## product complex of the vapor-phase ligand redistribution MoO2F2 + AlI3 → MoO2FI + AlFI2, singlet
ωB97X-D3(BJ) results
d(Al–F) for the bond formed by the reaction: 1.73 angstrom
MBO of the Al–F bond that forms in the reaction: 0.77

## reactant adduct in the vapor-phase ligand-exchange step AlF3 + SiH2Cl2 → AlHF2 + SiHCl2F, singlet
ωB97X-D3(BJ) results
Al–F distance (bond broken in the reaction): 1.67 angstrom
MBO(Al–F) for the bond broken during the reaction: 0.97
Si–H distance (bond broken in the reaction): 1.46 angstrom
MBO(Si–H) for the bond broken during the reaction: 0.95
d(Al–H) for the bond formed by the reaction: 3.54 angstrom
MBO of the Al–H bond that forms in the reaction: 0.00

## gaseous AlF2Cl⁺, doublet, cation of: chlorodifluoroaluminium
ωB97X-D3(BJ) results
distance between the central Al atom and a coordinating F atom: 1.606 angstrom
Al–Cl distance: 2.288 angstrom
narrowest Cl–Al–F angle: 104 deg
maximum bond angle θ(Cl-Al-F): 106 deg
F–Al–F interatomic angle: 150 deg

## the reactant complex of the gas-phase ligand exchange MoOF4 + AlH(CH3)2 → MoH(O)F3 + Al(CH3)2F, singlet
ωB97X-V results
d(Al–F) for the bond formed by the reaction: 1.88 angstrom
MBO of the Al–F bond that forms in the reaction: 0.45

## TS of the ligand exchange NbF5(g) + Al(CH3)3(g) → Nb(CH3)F4(g) + Al(CH3)2F(g), singlet path, step 2 of 2
ωB97X-D3(BJ) results
d(Al–F) for the bond formed by the reaction: 1.73 angstrom
MBO of the Al–F bond that forms in the reaction: 0.76

## gaseous AlFCl⁻, singlet, anion of: chlorofluoroaluminium
ωB97X-D3(BJ) results
Al–F distance: 1.724 angstrom
Al–Cl distance: 2.303 angstrom
Cl–Al–F valence angle: 99 deg

## first transition state in the aqueous cleavage of the Al-F bond of AlF2(H2O)3-F by F⁻, 3 further explicit waters, etchant at 1 mol/L, a path on which the metal first binds the new group; at this point: Al-F forms
B3LYP-D4/C-PCM results
interatomic distance r(Al-F) for the bond to the departing group: 1.734 angstrom
imaginary frequency magnitude: 98 1/cm
r(Al–F, forming): 2.762 angstrom
angle between the forming bond and the leaving-group bond: 178 deg

## gas-phase reaction Al(CH3CH(CH3)O)(CH3)2 + SiF(OSiH3)3 → Al(CH3)2F + Si(OSiH3)3(OCH(CH3)2), second reactant: a molecular model of a fluoride; surface modeled: silica
ωB97X-D3(BJ) results
length of the new aluminum–fluorine bond in the first reaction product: 1.67 angstrom
MBO of the newly formed Al–F bond in product 1: 1.06
Hirshfeld charge q(Al) in the first product: 0.65 e
length of the newly formed Si–O bond in the second product: 1.62 angstrom
BO_Mayer(Si–O) of the new bond in product 2: 1.22
Hirshfeld (stockholder) charge on the reaction-centre Si of the second product: 0.60 e

## gas-phase TS for protolytic formation of AlF2I from AlF3 and HI with release of HF, singlet path
ωB97X-D3(BJ) results
length of the breaking Al–F bond: 1.76 angstrom
MBO(Al–F) for the breaking bond: 0.75
length of the breaking H–I bond: 1.81 angstrom
MBO(H–I) for the breaking bond: 0.61
length of the developing aluminum–iodine bond: 2.64 angstrom
Mayer bond order (MBO) of the Al–I bond being formed: 0.67

## TS of the ligand exchange MoO2F2(g) + AlH3(g) → MoH(O)2F(g) + AlH2F(g), singlet path, step 2 of 2
ωB97X-D3(BJ) results
d(Al–F) for the bond formed by the reaction: 1.72 angstrom
MBO of the Al–F bond that forms in the reaction: 0.80

## an intermediate of the gas-phase ligand exchange ZrF4 + AlH(CH3)2 → ZrHF3 + Al(CH3)2F, singlet, with both the old and the new bonds
ωB97X-D3(BJ) results
d(Al–F) for the bond formed by the reaction: 1.82 angstrom
MBO of the Al–F bond that forms in the reaction: 0.57

## intermediate in the gas-phase formation of TiHF3 and AlH2F from TiF4 and AlH3 via ligand exchange, singlet, with both the old and the new bonds
ωB97X-D3(BJ) results
d(Al–F) for the bond formed by the reaction: 1.79 angstrom
MBO of the Al–F bond that forms in the reaction: 0.63

## intermediate in the gas-phase formation of Ir(CH3)F5 and Al(CH3)2F from IrF6 and Al(CH3)3 via ligand exchange, quartet, whose only reacting bonds are the old Ir-F and the new Al-F
ωB97X-D3(BJ) results
d(Al–F) for the bond formed by the reaction: 1.87 angstrom
MBO of the Al–F bond that forms in the reaction: 0.54

## product complex of the vapor-phase ligand redistribution MoF5 + Al(CH3)2Cl → MoClF4 + Al(CH3)2F, doublet
ωB97X-V results
d(Al–F) for the bond formed by the reaction: 1.87 angstrom
MBO of the Al–F bond that forms in the reaction: 0.50